First-principles data

formula  system  method  remark  core-level Ta 4f7/2 binding energy (from the Fermi level, calibrated to one measured line) [eV]  core-level Ta 4f7/2 binding-energy shift (relative to the substrate's own line) [eV]  initial-state part of the Ta 4f7/2 shift (relative to the substrate's own line) [eV]  final-state (screening) part of the Ta 4f7/2 shift (relative to the substrate's own line) [eV]
bare Ta(110)  surface Ta atom (bonded to 10 Ta, and to Cl and Hf of the adsorbate; 0.1 Å above the adsorbate-free surface's top heavy atom) beside the adsorbed product of the step HfCl4 → HfCl3* + Cl*, coverage 0.81 per nm²  r²SCAN ΔSCF on r²SCAN+rVV10 geometries  its lab check passed, but had no case like this; the product may have lower forms  22.08  0.51  0.58  -0.07